Calculated properties

monoclinic PbSbTe3 in Cm; r2SCAN; bulk modulus B: 32 GPa
trigonal GeSiBr in P-3m1, temperature: 300, bands: hse06, carriers: electrons, doping: 19; perturbation theory (r2SCAN); AMSET input high-frequency relative permittivity: 7.5
Ba2BiIrO6 in C2/m; r2SCAN; density ρ: 8.38 g cm⁻³; E_hull (compound itself excluded from the hull): 21 meV per atom; cohesion energy: 4.96 eV/atom
rhombohedral Li2Cu5Be6 in R-3m; r2SCAN; ΔEf: -0.06 eV/atom
rhombohedral Ag2F in R-3m, spin-orbit: if heavy; r2SCAN; ρ(300 K) for 8 nm × 8 nm wire (r2SCAN, SOC-corrected where applicable): 23.4 μΩ·cm
rhombohedral ScZrN2 in R-3m; r2SCAN+rVV10, for the best-conducting or the mean polarisation; energy ħω_pl of the lowest plasma resonance (highest-conductivity or mean polarisation): 2.39 eV
monoclinic Tb2CoGeO6 in P2_1/c, temperature: 300; Boltzmann equation in r2SCAN+rVV10; r2SCAN Boltzmann-equation mean phonon linewidth relative to frequency at 300 K: 2.13 %; relative coherence contribution to the lattice thermal conductivity at 300 K (BTE, r2SCAN): 6.47 %
cubic Ba4Mo6O19 in I23; r2SCAN; density ρ: 5.57 g cm⁻³; E_hull (compound itself excluded from the hull): 107 meV per atom; cohesion energy: 5.81 eV/atom
rhombohedral PbSn2Ge2Te3SeS in R3m; r2SCAN+rVV10; density ρ: 6.46 g cm⁻³; cohesion energy: 3.40 eV/atom
HfMo3O8 in P63mc, compare: mixture; PBEsol against the same mixture relaxed again; PBEsol energy relative to the mixture of competing phases: 106 meV per atom
Co4Ge3Sb6Te3 in R-3, temperature: 300, bands: hse06, carriers: electrons, doping: 19; perturbation theory (r2SCAN); AMSET input high-frequency relative permittivity: 24.8
monoclinic AgAuGeSe3 in Cc, temperature: 600, bands: hse06, carriers: electrons, doping: 19; AMSET without the carriers' screening of phonons (r2SCAN's bands fitted to HSE06's, with spin-orbit coupling); μe (AMSET, 600 K): 28 cm²/(V s); second-best-axis μn at 600 K computed with AMSET: 17 cm²/(V s); relative contribution of polar optical phonons to electron scattering in the pure crystal at 600 K: 89 %; intrinsic electron–polar-phonon scattering rate at 600 K: 102.9 per ps; electron mobility at n = 10¹⁹ cm⁻³ and 600 K (AMSET): 23 cm²/(V s); σ (AMSET, ne = 10¹⁹ cm⁻³, T = 600 K): 37 S/cm